ωB97M-V//ωB97X-D3(BJ) gives gaseous V(SMe)4 (name: tetrakis(methanethiolato)vanadium) (remark: not checked against measurements) a vertical electron affinity EA_v of 2.00 eV.